DFT results

[r²SCAN] Zn,O-codoped wurtzite AlN with 8.33% of the cation sites occupied by Zn and 8.33% of the anion sites by O, stress-free, Al44Zn4N44O4 SQS supercell, one configuration, monodomain (remark: not checked against measurements): elastic stiffness constant C11 = 381 GPa, elastic stiffness constant C12 = 133 GPa, elastic stiffness constant C13 = 105 GPa, elastic stiffness constant C33 = 370 GPa, elastic stiffness constant C44 = 113 GPa
[GGA-PBEsol] lanthanum- and aluminum-doped Pca2_1 Hf0.5Zr0.5O2 with the two dopants on 3.12% and 3.12% of the cation sites respectively and 1.56% of the O sites vacant for charge compensation, σ = 0, Hf15Zr15LaAlO63 SQS (one configuration), monodomain, direction 1 = longest axis, direction 3 = +P defined from the fluorite structure (remark: not checked against measurements): elastic stiffness constant C11 = 349 GPa, elastic stiffness constant C22 = 343 GPa, elastic stiffness constant C33 = 338 GPa, elastic stiffness constant C23 = 110 GPa, elastic stiffness constant C13 = 103 GPa, elastic stiffness constant C12 = 134 GPa
[r²SCAN+rVV10] cation-deficient wurtzite Al0.75Sc0.25N with 2.08% of cation sites vacant to compensate Si on 6.25% of cation sites, single-domain (0001) epitaxial film, -3% biaxial strain, alloy modeled by one Al32Sc12Si3N48 SQS (remark: not checked against measurements): elastic stiffness constant C11 = 355 GPa, elastic stiffness constant C12 = 174 GPa, elastic stiffness constant C13 = 125 GPa, elastic stiffness constant C33 = 315 GPa, elastic stiffness constant C44 = 79 GPa
[r²SCAN] wurtzite GaN containing 41.7 at.% indium relative to total cations, stress-free, Ga28In20N48 SQS supercell, one configuration, monodomain (remark: not checked against measurements): elastic stiffness constant C11 = 287 GPa, elastic stiffness constant C12 = 121 GPa, elastic stiffness constant C13 = 96 GPa, elastic stiffness constant C33 = 310 GPa, elastic stiffness constant C44 = 73 GPa
[r²SCAN] calcium- and hafnium-codoped wurtzite AlN, with 16.7% and 16.7% of cation sites occupied, respectively, stress-free, Al32Ca8Hf8N48 SQS supercell, one configuration, monodomain (remark: not checked against measurements): elastic stiffness constant C11 = 272 GPa, elastic stiffness constant C12 = 129 GPa, elastic stiffness constant C13 = 113 GPa, elastic stiffness constant C33 = 224 GPa, elastic stiffness constant C44 = 83 GPa
[GGA-PBEsol] polar orthorhombic (Pca21) Hf0.5Zr0.5O2 with Mg on 3.12% of the cation sites and compensating vacancies on 1.56% of the O sites, (001) film with εxx = εyy = +3% in the film plane, one quasirandom Zr16Hf15MgO63 supercell, monodomain, index 1 for the long axis, index 3 for the polarization direction relative to fluorite (remark: not checked against measurements): elastic stiffness constant C11 = 155 GPa, elastic stiffness constant C22 = 322 GPa, elastic stiffness constant C33 = 320 GPa, elastic stiffness constant C23 = 94 GPa, elastic stiffness constant C13 = 45 GPa, elastic stiffness constant C12 = 27 GPa
[HSE] wurtzite ZnO with Li on 8.33% of the cation sites and Al on 8.33% of the cation sites, stress-free, one quasi-random Zn40Li4Al4O48 cell, single domain (remark: not checked against measurements): elastic stiffness constant C11 = 199 GPa, elastic stiffness constant C12 = 107 GPa, elastic stiffness constant C13 = 90 GPa, elastic stiffness constant C33 = 188 GPa, elastic stiffness constant C44 = 43 GPa
[r²SCAN] Zn,O-codoped wurtzite AlN with 2.08% of the cation sites occupied by Zn and 2.08% of the anion sites by O, stress-free, Al47ZnN47O SQS supercell, one configuration, monodomain (remark: not checked against measurements): elastic stiffness constant C11 = 400 GPa, elastic stiffness constant C12 = 136 GPa, elastic stiffness constant C13 = 105 GPa, elastic stiffness constant C33 = 380 GPa, elastic stiffness constant C44 = 121 GPa